DFT results

With r2SCAN+rVV10, we obtain for a CoAl (110)/ζ-Fe2N-structured Mo<sub>2</sub>C (101) stack a work of separation of 3.50 J m⁻², an adhesion work (no more than twice the surface energy of the metal) of 3.50 J m⁻² and a wetting angle of 70 degrees.

Calculations on Pm-3m MgAu(100) on P3121 GeO2(10-11) with r2SCAN+rVV10 (remark: this method failed a lab check: work of separation) yield a work of separation of 2.23 J m⁻².

With r2SCAN+rVV10, we obtain for AlInAs<sub>2</sub> (112) [zincblende (110)] covered by Y<sub>3</sub>Al<sub>5</sub>O<sub>12</sub> (110) a work of separation of 1.10 J m⁻² and an interface dipole potential of -1.56 eV.

Calculations on Cu<sub>2</sub>ZnGeSe<sub>4</sub> (001) covered by MoN (10-10) with r2SCAN+rVV10 (remark: this method failed a lab check: work of separation) yield a work of separation of 0.77 J m⁻².

Calculations on NbP (001) covered by MnIr (110) with r2SCAN+rVV10 (remark: the work of separation and contact potential missed their lab checks) yield a work of separation of 3.68 J m⁻² and a Φ(MnIr) − Φ(NbP) of 0.26 eV.

With r2SCAN+rVV10, we obtain for CaB<sub>2</sub>O<sub>4</sub> (101) covered by FeAl<sub>3</sub>Si<sub>2</sub> (001) (remark: this method failed a lab check: work of separation) a work of separation of 0.99 J m⁻².

Calculations on MgGeO<sub>3</sub> (11-1) covered by Si (111) with r2SCAN+rVV10 yield a work of separation of 1.90 J m⁻² and an interface dipole potential of 0.24 eV.

Calculations on Al<sub>5</sub>C<sub>3</sub>N (0001) covered by NbAs (001) with r2SCAN+rVV10 (remark: this method failed a lab check: work of separation) yield a work of separation of 0.53 J m⁻².